First-principles data

InGaZnO4 (amorphous, low density, 5.53 g/cm³), O atom (bonded to 1 Ga and 3 Zn; 3.72 Å from the defect) at an O vacancy holding two H (charge +2; as one H on metal and a hydroxyl; the missing O was bonded to 1 In and 2 Ga; nearest metals Ga at 1.7 Å, In at 2.2 Å, Ga at 2.5 Å, Zn at 3.0 Å and Ga at 3.5 Å)
functional: r²SCAN
remark: such values missed their lab check; a learned potential made the glass
¹⁷O quadrupolar coupling constant C_Q: -1.18 MHz
quadrupolar asymmetry parameter ηQ: 0.66

Cu cluster with 4 atoms on Ag(111), most stable isomer lying flat on the surface
functional: r²SCAN+rVV10
minimum Cu-Cu interatomic distance in the cluster: 2.41 Å
minimum distance to surface Ag atoms: 2.51 Å
net Bader charge of the cluster: 0.13 e
ms of the cluster (Hirshfeld, net): 0.0 μB
adhesion energy relative to the free cluster frozen in its supported geometry (positive = bound): 6.07 eV

gas-phase dissociative electron attachment e⁻ + AlMeBr2 → AlMeBr⁻ + Br
functional: PBE0-D3(BJ)//ωB97X-D3(BJ)
remark: not checked against measurements
thermochemical reaction threshold ΔE(0 K): 2.75 eV

HCl adsorbed on bare Cu(110), coverage 0.93 per nm², intact
functional: vdW-DF2
remark: the same calculation in r2SCAN+rVV10 missed its lab check; at best metastable, as a reacted form is lower in r2SCAN+rVV10
binding energy to the surface (negative if bound): -0.20 eV